Calculated properties

[r²SCAN] a-InGaZnO4, O atom (bonded to 3 Ga; to 2 Ga and 1 Zn without the defect; 1.88 Å from the defect) at an O vacancy (charge 0; the missing O was bonded to 2 Ga and 1 Zn; nearest metals Ga at 1.1 Å, Zn at 2.1 Å, Ga at 2.8 Å, Ga at 3.0 Å and Ga at 3.2 Å) (remark: such values missed their lab check; a learned potential made the glass; the sign means little, as η is near 1): ¹⁷O quadrupole coupling constant (C_Q) = 5.27 MHz, asymmetry parameter η of the electric field gradient tensor = 0.90